DFT results

Na on As's site in α-As2Te3 in C2/m (on the 4i site with 3 Te neighbours at a mean 2.66 Å) was studied in DD-RSH-CAM (remark: a lower state may be missing; spin-orbit coupling matters here, and is left out; this method missed its lab check), where its transition level above valence band (0/-2) equals 0.16 eV and its transition level below conduction band (0/-2) equals 0.45 eV.
Within DD-r²SCAN, Mg on Si's site next to interstitial O in beta-Si3N4 in P63/m (in its lowest form at each charge) (remark: not checked against measurements) is found to have a transition level above valence band (-1/-2) of 2.27 eV, a pressure coefficient of the transition level's height above the valence band (-1/-2) of -7 meV/GPa and a pressure coefficient of the transition level's depth below the conduction band (-1/-2) of 21 meV/GPa.
Interstitial oxygen complexed with interstitial oxygen in monoclinic zirconium(IV) oxide (most favourable atomic arrangement for each defect charge) was studied in r2SCAN (remark: not checked against measurements), where its transition level above valence band (+2/+1) equals 0.32 eV, its pressure coefficient of the transition level's height above the valence band (+2/+1) equals 6 meV/GPa and its pressure coefficient of the transition level's depth below the conduction band (+2/+1) equals -5 meV/GPa.
In the lab, SiC (4H, P63mc) shows a defect level above the valence band of 250 meV (for Ga, acceptor, photoluminescence) and a defect level above the valence band of 0.3 eV (for Ga, acceptor). Ga on Si's site in 4H-SiC in P63mc (on the hexagonal site of Si, net spin 1 μB at charge 0 and 0 μB at charge -1) was studied in HSE06, where its transition level above valence band (0/-1) equals 0.21 eV and its transition level below conduction band (0/-1) equals 2.93 eV.
Interstitial nitrogen in ceria (ceric oxide) was studied in r²SCAN with HSE06 band edges (remark: a lower state may be missing; r2SCAN misplaces the host's 4f levels; a charge may not be stable; the carriers may be the host's own; the host's gap may be too narrow), where its transition level above valence band (-1/-3) equals 3.59 eV and its transition level below conduction band (-1/-3) equals 0.04 eV.
Within HISS, Au on Hf's site in monoclinic HfO2 in P21/c (net spin 0 μB at charge +1 and 1 μB at charge 0, in a metastable form at charge 0) (remark: one charge is never the lowest (negative U); this method missed its lab check) is found to have a transition level above valence band (+1/0) of 2.12 eV and a transition level below conduction band (+1/0) of 4.45 eV.
A substitutional phosphorus impurity at the oxygen site in cubic scandium sesquioxide in Ia3̄ was studied in DD-RSH-CAM (remark: the host's gap may be too wide; this method missed its lab check), where its transition level above valence band (+1/-1) equals 4.50 eV and its transition level below conduction band (+1/-1) equals 2.78 eV.
freestanding SnO monolayer with one Sn vacancy was studied in r²SCAN+rVV10 + spin-orbit coupling (remark: such values missed their lab check), where its transition level above valence band (+1/0) equals 0.04 eV, its transition level below conduction band (+1/0) equals 3.37 eV, its transition level relative to the vacuum level (+1/0) equals -5.82 eV, its transition level above valence band (0/-1) equals 0.94 eV, its transition level below conduction band (0/-1) equals 2.47 eV and its transition level relative to the vacuum level (0/-1) equals -4.92 eV.